Q: What does r2SCAN with hybrid band edges give for GaN with a Ga<sub>0.6</sub>Ta<sub>0.4</sub>O<sub>1.16</sub>N<sub>0.5</sub> overlayer (remark: a learned potential made the glass)?
A: The hole tunneling barrier is 0.234 eV.

Task: estimate the r2SCAN with HSE06 band edges result for crystalline ZrC on amorphous ZrO2 with 4.5 O/nm² between them (remark: a learned potential made the glass; doubtful).
Answer: Schottky barrier to the valence band 4.398 eV

Q: What does r2SCAN with HSE06 band edges give for largely disordered NbPt deposited on ZrO<sub>2</sub>, with 4.5 interfacial O atoms per nm² (remark: a learned potential made the glass; doubtful)?
A: The Schottky barrier to the valence band is 3.589 eV.

Q: What does r2SCAN with HSE06 band edges give for largely disordered Hf<sub>3</sub>Be deposited on HfO<sub>2</sub>, with 4.5 interfacial O atoms per nm² (remark: a learned potential made the glass; doubtful)?
A: The Schottky barrier to the valence band is 4.627 eV.

Q: What does r2SCAN with HSE06 band edges give for crystalline Nb<sub>3</sub>TiC<sub>4</sub> deposited on Al<sub>2</sub>O<sub>3</sub>, with 7 interfacial O atoms per nm² (remark: a learned potential made the glass; doubtful)?
A: The Schottky barrier to the valence band is 3.775 eV.

Q: What does r2SCAN with hybrid band edges give for GaN with a Ga<sub>0.9</sub>Sn<sub>0.1</sub>O<sub>1.55</sub> overlayer (remark: a learned potential made the glass)?
A: The hole tunneling barrier is 1.081 eV.

Task: estimate the r2SCAN with HSE06 band edges result for crystalline HfAlN<sub>2</sub> deposited on ZrO<sub>2</sub>, with 2 interfacial O atoms per nm² (remark: a learned potential made the glass; doubtful).
Answer: Schottky barrier to the valence band 4.405 eV

Task: estimate the r2SCAN with hybrid band edges result for GaN with a Ho<sub>0.7</sub>Si<sub>0.3</sub>O<sub>1.65</sub> overlayer (remark: a learned potential made the glass; 4f levels left out).
Answer: hole tunneling barrier 1.076 eV

Q: What does r2SCAN with HSE06 band edges give for largely disordered Ni3Hf on amorphous Al2O3 (remark: a learned potential made the glass; doubtful)?
A: The Schottky barrier to the valence band is 4.309 eV.

Task: estimate the r2SCAN with HSE06 band edges result for crystalline Ru<sub>3</sub>Ir deposited on HfO<sub>2</sub>, with 2 interfacial O atoms per nm² (remark: a learned potential made the glass; doubtful).
Answer: Schottky barrier to the valence band 2.995 eV

Task: estimate the r2SCAN with hybrid band edges result for GaN with a Hf<sub>0.8</sub>Ti<sub>0.2</sub>O<sub>1.71</sub>N<sub>0.19</sub> overlayer (remark: a learned potential made the glass).
Answer: hole tunneling barrier 0.595 eV

Task: estimate the r2SCAN with HSE06 band edges result for largely disordered LaTl on amorphous Al2O3 (remark: a learned potential made the glass; doubtful).
Answer: Schottky barrier to the valence band 5.275 eV

Q: What does r2SCAN with hybrid band edges give for GaN with a Ta<sub>0.8</sub>Mg<sub>0.2</sub>O<sub>2.2</sub> overlayer (remark: a learned potential made the glass)?
A: The hole tunneling barrier is 1.247 eV.

Task: estimate the r2SCAN with HSE06 band edges result for BeHf deposited on HfO<sub>2</sub> (remark: a learned potential made the glass; doubtful).
Answer: Schottky barrier to the valence band 4.357 eV

Q: What does r2SCAN with HSE06 band edges give for crystalline W3MoN4 on amorphous HfSiO4 with 4.5 O/nm² between them (remark: a learned potential made the glass; doubtful)?
A: The Schottky barrier to the valence band is 3.66 eV.

Q: What does r2SCAN with HSE06 band edges give for Sc<sub>3</sub>Ni deposited on HfO<sub>2</sub> (remark: a learned potential made the glass; doubtful)?
A: The Schottky barrier to the valence band is 4.493 eV.

Task: estimate the r2SCAN with HSE06 band edges result for crystalline Nb<sub>3</sub>ScN<sub>4</sub> deposited on ZrO<sub>2</sub>, with 7 interfacial O atoms per nm² (remark: a learned potential made the glass; doubtful).
Answer: Schottky barrier to the valence band 3.169 eV

Q: What does r2SCAN with HSE06 band edges give for crystalline Mo<sub>3</sub>Ni deposited on Al<sub>2</sub>O<sub>3</sub> (remark: a learned potential made the glass; doubtful)?
A: The Schottky barrier to the valence band is 4.05 eV.

Q: What does r2SCAN with HSE06 band edges give for Al3W on amorphous ZrO2 (remark: a learned potential made the glass; doubtful)?
A: The Schottky barrier to the valence band is 4.238 eV.

Task: estimate the r2SCAN with HSE06 band edges result for LuZr deposited on SiO<sub>2</sub> (remark: a learned potential made the glass; doubtful).
Answer: Schottky barrier to the valence band 5.908 eV

Q: What does r2SCAN with HSE06 band edges give for largely disordered Mg<sub>3</sub>Re deposited on HfO<sub>2</sub>, with 4.5 interfacial O atoms per nm² (remark: a learned potential made the glass; doubtful)?
A: The Schottky barrier to the valence band is 4.503 eV.

Task: estimate the r2SCAN with hybrid band edges result for amorphous Be0.7Ga0.3O1.15 on GaN (remark: a learned potential made the glass).
Answer: hole tunneling barrier 1.61 eV

Q: What does r2SCAN with HSE06 band edges give for NbV on amorphous ZrO2 (remark: a learned potential made the glass; doubtful)?
A: The Schottky barrier to the valence band is 4.041 eV.

Q: What does r2SCAN with HSE06 band edges give for Mo3W on amorphous Al2O3 (remark: a learned potential made the glass; doubtful)?
A: The Schottky barrier to the valence band is 4.283 eV.